DFT results

| Formula | Symmetry | Functional | Result |
|---|---|---|---|
| BaSr7MnTi7O24 | R3m | r²SCAN+U | high-frequency edge of the phonon DOS 835 cm⁻¹; average phonon frequency 320 cm⁻¹; Debye temperature from the mean lattice vibrational frequency 614 K; largest frequency gap in the phonon band structure 161 cm⁻¹; ZPE 59.6 meV/atom; specific heat at constant volume at 298 K 0.524 J/(g K) |
| Ca4NF5 | Immm | r2SCAN meta-GGA | high-frequency edge of the phonon DOS 559 cm⁻¹; highest zone-center longitudinal optical phonon frequency 558 cm⁻¹; average phonon frequency 259 cm⁻¹; Debye temperature from the mean lattice vibrational frequency 496 K; largest frequency gap in the phonon band structure 0 cm⁻¹; ZPE 48.1 meV/atom |
| Sc3BO6 | Cmc2_1 | r2SCAN meta-GGA | high-frequency edge of the phonon DOS 982 cm⁻¹; highest zone-center longitudinal optical phonon frequency 982 cm⁻¹; average phonon frequency 452 cm⁻¹; Debye temperature from the mean lattice vibrational frequency 867 K; largest frequency gap in the phonon band structure 49 cm⁻¹; ZPE 84.1 meV/atom |
| BaY2ZnO5 | Pnma | r2SCAN meta-GGA | high-frequency edge of the phonon DOS 612 cm⁻¹; highest zone-center longitudinal optical phonon frequency 603 cm⁻¹; average phonon frequency 282 cm⁻¹; Debye temperature from the mean lattice vibrational frequency 542 K; largest frequency gap in the phonon band structure 0 cm⁻¹; ZPE 52.5 meV/atom |